Calculated properties

formula & symmetry & system & method & remark & formation energy [eV] \\
\hline
Hf8C3N3S2 & P-3m1 & neutral C vacancy (site 1 of 2), 48-atom cell, from the pure elements & PBEsol & doubtful & 1.31 \\
SnThK2Se4 & P2/m & neutral H interstitial, 32 atoms per supercell, pure elements as reference & r2SCAN & - & 1.78 \\